DFT results

formula & symmetry & method & Co-3d N(EF) per eV per Co atom & Pd-4d N(EF) per eV per Pd atom & Pt-5d N(EF) per eV per Pt atom \\
\hline
CoPd4Pt & C2/m, monoclinic & DFT-r2SCAN & 0.64 & 0.74 & 0.99 \\